Computed values

| Formula | Theory | Remark | E_step − E_terrace (adatom at the lower step edge) [eV] |
|---|---|---|---|
| isolated Ir adatom at the A step of stepped Au(111) (square microfacet) | RPBE | the adatom is metastable, as it's lower once it enters or rearranges the surface | -1.064 |
| Pd/Al(100), single adatom at a close-packed step | DFT-PBEsol | - | -0.254 |
| Mg/Ag(100), single adatom at a close-packed step | RPBE | - | -0.289 |
| isolated Mn adatom at the A step of stepped Pd(111) (square microfacet) | RPBE | the slab's magnetism may be an artefact | -0.760 |